compound & symmetry & case & theory & d(O–Al) to the closest Al atom [Å] & d(O–Sb) to the closest Sb atom [Å] & O–Sb distance to the 2nd nearest Sb atom [Å] & distance from O to each of its 2nd to 3rd closest Al neighbors [Å] \\
\hline
AlSb & F-43m & interstitial O, neutral & r2SCAN & 1.69 & 1.94 & 3.26 & 3.40 \\